* Ga4AlP5 in R3m: r²SCAN conduction-band effective mass 0.34 m_e
* SnGeSi4O12 in #5: PBE conduction-band effective mass 0.63 m_e
* molybdomenite (PbSeO3), free-standing 2D crystal, number of layers: 3: r²SCAN+rVV10 (remark: doubtful) conduction-band effective mass 1.34 m_e
* ordered AlP0.4As0.6 in #119: PBEsol (remark: doubtful) conduction-band effective mass 0.32 m_e
* ordered Ti0.5Zr0.5Sn0.5Si0.5O4 in #2: r²SCAN (remark: doubtful) conduction-band effective mass 2.12 m_e
* BiSbV2O8 in #89: PBEsol conduction-band effective mass 0.78 m_e
* Ba4Hf2Zr2S11O in I4/mmm: AM05 conduction-band effective mass 0.24 m_e
* WMo2S3Se3 in #8, free-standing 2D crystal, number of layers: 2: LDA (remark: doubtful) conduction-band effective mass 0.58 m_e
* HfZrTiGeO8 in P2: PBE (remark: doubtful) conduction-band effective mass 1.37 m_e
* Zn2InAl3O8 in Cm: PBE conduction-band effective mass 0.28 m_e
* Al4Ga2Se3S3, sheet: RPBE (remark: doubtful) conduction-band effective mass 0.54 m_e
* CaSbAsO6 in P312: PBE+D3 conduction-band effective mass 0.40 m_e
* ordered TlInI0.25Cl0.75Br in #107: LDA conduction-band effective mass 0.16 m_e
* BiSbS3 in #12, free-standing 2D crystal, 1L: PBE+D3(BJ) conduction-band effective mass 0.16 m_e
* WMoSSe3 in Pmn21, sheet, 2 layers: LDA (remark: doubtful) conduction-band effective mass 0.74 m_e
* ordered Sn0.125Ge0.125Si0.75C in #8: PBE+rVV10L (remark: doubtful) conduction-band effective mass 0.31 m_e